Calculated properties

| crystal | symmetry | system | method | lowest optical phonon at the zone centre (negative if imaginary) [cm⁻¹] |
|---|---|---|---|---|
| ordered In0.4Ga0.4Al0.2As | I-4m2 | under biaxial strain of -1.6% in the (001) plane | hybrid DFT (HSE06) | 49.44 |